crystal	system	functional	remark	O K-edge absorption onset at a cross section of 0.25 Mb [eV]	centre of gravity of the oxygen K-edge X-ray absorption spectrum over 528–548 eV [eV]	energy of the 1st of 2 peaks in the oxygen K-edge X-ray absorption spectrum [eV]	energy of the 2nd of 2 maxima in the oxygen K-edge X-ray absorption spectrum [eV]
amorphous InGaZnO4	O atom (of a hydroxyl; neighbours Zn at 2.04 Å (which has 5 O), Ga at 2.17 Å (6 O), In at 2.32 Å (6 O); H at 0.986 Å; 0.99 Å from the defect) at interstitial H (charge +1; as a hydroxyl; nearest metals Zn at 2.2 Å, In at 2.6 Å, Ga at 2.7 Å, In at 2.8 Å and Ga at 2.9 Å), 1 eV broadening, energy scale calibrated to ZnO's measured peak	r2SCAN with half a core hole	such values missed their lab check; a learned potential made the glass	533.60	539.85	537.2	540.3